Calculated properties

r2SCAN+rVV10 predicts that a single W adatom on Al(111) with Ge in a quarter of its top layer (remark: the adatom is metastable, as it's lower once it enters or rearranges the surface; functionals disagree on its spin; the added element's arrangement is assumed) has an energy change on exchange with a surface atom of -3.793 eV.
r2SCAN+rVV10 gives a single Mo adatom on one layer of pseudomorphic Pd on Cu(111) (remark: a lower site may have been missed; the adatom is metastable, as it's lower once it enters or rearranges the surface; the adatom is partly embedded, or the surface buckles under it; the added element's arrangement is assumed) an energy change on exchange with a surface atom of -1.393 eV.
r2SCAN+rVV10 predicts that a single Ta adatom on Au(111) under 3% of biaxial tension (remark: a lower site may have been missed; the adatom is metastable, as it's lower once it enters or rearranges the surface) has an energy change on exchange with a surface atom of -2.128 eV.
r2SCAN+rVV10 gives a single Sn adatom on Ag(100) an energy change on exchange with a surface atom of 0.197 eV.